Q: What does r²SCAN give for hexagonal platinum germanide (PtGe) (P6_3/mmc, hexagonal)?
A: The average Bader charge of Pt is -0.65 e and the average Bader charge of Ge is 0.65 e.

Task: estimate the r²SCAN+rVV10 result for trigonal lithium thallium technetium chloride (LiTlTcCl6) (P-31c, trigonal).
Answer: average Bader charge of Li 0.91 e, average Bader charge of Tl 0.81 e, average Bader charge of Tc 1.73 e and average Bader charge of Cl -0.57 e

Task: estimate the r²SCAN result for tetragonal Mg-V-Ni compound Mg2VNi9 (P4/mmm, tetragonal).
Answer: average Bader charge of Mg 1.59 e, average Bader charge of V 1.16 e and average Bader charge of Ni -0.48 e

Task: estimate the r²SCAN result for cubic titanium manganese iron antimonide (TiMnFeSb) (F-43m, cubic).
Answer: average Bader charge of Ti 1.09 e, average Bader charge of Mn -0.02 e, average Bader charge of Fe -0.26 e and average Bader charge of Sb -0.81 e

Q: What does r²SCAN give for Na3Sc2(PO4)3 (Cc)?
A: The average Bader charge of Na is 0.90 e, the average Bader charge of Sc is 2.22 e, the average Bader charge of P is 3.89 e and the average Bader charge of O is -1.57 e.

Task: estimate the r²SCAN result for hexagonal Hf4C3As (P6_3/mmc, hexagonal).
Answer: average Bader charge of Hf 1.96 e, average Bader charge of C -2.15 e and average Bader charge of As -1.40 e

Task: estimate the r²SCAN result for orthorhombic scandium nickel silicide (Sc3NiSi2) (Pnma, orthorhombic).
Answer: average Bader charge of Sc 1.52 e, average Bader charge of Ni -1.24 e and average Bader charge of Si -1.67 e

Q: What does r²SCAN give for YMgPd2Ga2 (P-3m1)?
A: The average Bader charge of Y is 1.76 e, the average Bader charge of Mg is 1.59 e, the average Bader charge of Pd is -1.40 e and the average Bader charge of Ga is -0.28 e.

Task: estimate the r²SCAN result for Hf2Si (P63/mmc).
Answer: average Bader charge of Hf 0.84 e and average Bader charge of Si -1.68 e

Task: estimate the r²SCAN result for tetragonal Sr5Ge2Si (I4/mcm, tetragonal).
Answer: average Bader charge of Sr 1.27 e, average Bader charge of Ge -1.88 e and average Bader charge of Si -2.58 e

Q: What does r²SCAN+rVV10 give for RbAg2Br2Cl (P21/m)?
A: The average Bader charge of Rb is 0.87 e, the average Bader charge of Ag is 0.44 e, the average Bader charge of Br is -0.53 e and the average Bader charge of Cl is -0.69 e.

Task: estimate the r²SCAN+rVV10 result for monoclinic barium phosphide (Ba2P3) (P2_1/c, monoclinic).
Answer: average Bader charge of Ba 1.32 e and average Bader charge of P -0.88 e